Simulation summary

crystal, symmetry, system, functional, calculated E_g [eV], measured
C6F6, "P21/c, #14", -, LDA, 2.96, "C6F6 (fluorographene): optical gap = 3.1 eV (fluorinated graphene paper, approximate, optical transmission)"
Ru7Co, R-3m, -, AM05, 0.00, -
IrCo2Cu2Al, "Imm2, #44", external pressure of 6 GPa, PBEsol, 0.00, -
Mo3Si5C8, "P3m1, #156", -, LDA, 0.00, -